Ta3NbCoOs3 (R-3m) | r2SCAN | net spin moment 0.00 Bohr magnetons per atom